DFT results

Task: estimate the HSE12 result for the (10-10) surface plane of Pb2Sn4S3Se3 in No. 164 (7.2 Å slab).
Answer: IP 5.2 eV

Q: What does DFT-PBEsol give for a neutral Ga-on-Mn antisite defect (Ga_Mn) in Mn2IrCo2PtGa2 in No. 115 (32 atoms/cell)?
A: The density of states N(E) averaged over approximately EF ± 0.4 eV is 0.441 states/eV per atom, the spin polarization near the Fermi level is 50.60 %, the cell spin magnetic moment is 32.32 Bohr magnetons and the largest local spin magnetic moment μ_spin is 3.222 Bohr magnetons.

Q: What does DFT-PBEsol give for Hf2Nb3C2N3 in No. 12?
A: The V/N is 11 Å^3/atom.

Q: What does WC give for a (101) surface slab of CdO (≈10-Å-thick layer)?
A: The electron affinity is 4.9 eV.